First-principles data

ordered In₀.₈Ga₀.₂P₀.₈As₀.₂ in I4̄m2 was studied in GFN1-xTB (tight binding), where its shear modulus (Hill average) equals 24.61 GPa, its Young's modulus (Hill average) equals 65.73 GPa, its elastic constant C11 equals 104.7 GPa, its elastic constant C12 equals 38.86 GPa, its elastic constant C13 equals 55.36 GPa and its elastic constant C33 equals 91.34 GPa.

Within DFT-PBEsol, Cd₂MgS₂Te in P3m1 (remark: without LO-TO splitting) is found to have a highest zone-center phonon frequency of 297 cm⁻¹.

Within DFT (r2SCAN), AuSn₂ in R3̄m (+1.5% shear strain between [11-20] and [0001]) is found to have a lowest optical phonon at the zone centre (negative if imaginary) of 88.33 cm⁻¹.

Co₄NiPtGa₆ in I4/mmm (at 15 GPa) was studied in HISS, where its density of states within about 0.4 eV of the Fermi level equals 0.166 states/eV per atom.

Ti3Co2IrAl6 in Cmmm was studied in hybrid DFT (HSE06), where its calculated band gap equals 0.0 eV.

Within SCAN, CdSnS₂ in P4/mmm is found to have a formation energy of -0.5 eV per atom.

Within DFT (LDA), Sr₃MoO₆ in C2/m (remark: doubtful: it includes the strain energy of another functional's geometry) is found to have a formation energy of -3.0 eV per atom.

Al₃N₂P in Imm2 was studied in PET-OMat-S (machine-learned potential) (remark: without LO-TO splitting), where its highest zone-center phonon frequency equals 640 cm⁻¹.

Sn5C3 in R3m was studied in PET-OMAD-S (machine-learned potential), where its volume equals 20 Å³ per atom.

SrAuPtSi₂ in I4̄m2 was studied in hybrid DFT (HSE06), where its density of states within about 0.2 eV of the Fermi level equals 0.363 states/eV per atom, its shear modulus (Hill average) equals 47.19 GPa, its Young's modulus (Hill average) equals 123.0 GPa, its elastic constant C11 equals 175.2 GPa, its elastic constant C12 equals 54.23 GPa and its elastic constant C13 equals 77.13 GPa.

Within hybrid DFT (HSE06), NiLi7 in Fm-3m is found to have a volume of 16 Å³ per atom.

Within DFT (r2SCAN), GeSi₂ in I4₁/amd (at 1.5 GPa) (remark: without LO-TO splitting) is found to have a highest zone-center phonon frequency of 499 cm⁻¹.

In3PAsSb in C222 was studied in hybrid DFT (HSE06), where its formation energy equals -0.3 eV per atom.

V3Co in Pm-3n was studied in SCAN, where its density of states within about 0.2 eV of the Fermi level equals 0.660 states/eV per atom.

IrAsTe in Pmn2₁ (+1% biaxial strain in the (100) plane) was studied in optB86b-vdW, where its energy relative to the unstrained cell equals 3.180 meV/atom and its mean in-plane stress, positive in tension equals 2.464 GPa.

La₃InS in Pm3̄m was studied in hybrid DFT (HSE06), where its lowest optical phonon at the zone centre (negative if imaginary) equals 35.95 cm⁻¹.

Within PET-MAD-S 1.6 (machine-learned potential), CaRhCu4 in F-43m is found to have a lowest optical phonon at the zone centre (negative if imaginary) of 97.43 cm⁻¹.

Within DFT-PBEsol, NaCuC₂ in P4/mmm (-2% biaxial strain in the (110) plane) (remark: doubtful) is found to have a static dielectric constant of 7.

Within DFT (r2SCAN), PbSi₄C₅ in I4̄m2 is found to have a lowest optical phonon at the zone centre (negative if imaginary) of 107.8 cm⁻¹, a mean lattice thermal conductivity at 300 K of 132.3 W/(m K), a lattice thermal conductivity across the c axis at 300 K of 172.7 W/(m K) and a mean lattice thermal conductivity at 300 K with a single isotope of each element of 143.1 W/(m K).

Within MACE-MPA-0+D3(BJ) (machine-learned potential), In₂Al₅As₆Sb in R3m (-1.5% biaxial strain in the (0001) plane) is found to have a lowest optical phonon at the zone centre (negative if imaginary) of 26.31 cm⁻¹.

Within DFT-PBEsol, ordered CsNa₀.₅Li₀.₅Se in P4̄m2 is found to have a static dielectric constant of 11.

Within HSE12s+SOC, ordered In₀.₆Ga₀.₂Al₀.₂Sb in R3m (+3% shear strain between [0001] and [1-100]) (remark: doubtful: the gap is so narrow that the bands may be crossed or inverted) is found to have a calculated band gap of 0.1 eV.

Pt₅InP in P4/mmm was studied in hybrid DFT (HSE06), where its calculated band gap equals 0.0 eV.

Within DFT (r2SCAN), ordered Sr₀.₅Ca₀.₅Cl₂ in Cmmm is found to have a static dielectric constant of 7.

ordered PbSe₀.₇₅S₀.₂₅ in Cm was studied in PET-OMat-S (machine-learned potential), where its lowest optical phonon at the zone centre (negative if imaginary) equals 17.91 cm⁻¹.

Rb₂PdF₃Br in Amm2 (on the lattice of K2PdF3Br) was studied in hybrid DFT (HSE06), where its calculated smallest direct gap equals 2.762 eV.

Within r²SCAN+rVV10, MnNi₅ in Cmmm is found to have a net magnetic moment of 1.2 μB per atom.

Ag₃CuIn₂ in Pm (+2.25% shear strain between [001] and [010]) was studied in DFT (r2SCAN), where its density of states within about 0.2 eV of the Fermi level equals 0.257 states/eV per atom, its energy relative to the unstrained cell equals 1.073 meV/atom and its shear stress equals 0.762 GPa.

Within r²SCAN+D3(BJ), 3R-NbS2 in R3m is found to have a lattice constant a of 3.332 Å, a lattice constant c of 18.19 Å, a density of 4.473 g/cm³, a mean distance to the nearest neighbour of 2.472 Å, a shortest distance from Nb to its first shell of neighbours of 2.470 Å and a longest distance from Nb to its first shell of neighbours of 2.474 Å. In the lab, it shows a = 3.34, c = 17.86 Å and a density of 4.4 g/cm³ (rhombohedral, 298 K).

Within BEEF-vdW, Mg2In2IBr3Cl2 in Fmmm is found to have a volume of 31 Å³ per atom.

Within DFT (r2SCAN), YInGe2O7 in C2 is found to have a formation energy of -2.3 eV per atom.

Within HSE12s, Ti₃Cu₄Si₂ in P6̄2m is found to have a calculated band gap of 0.0 eV.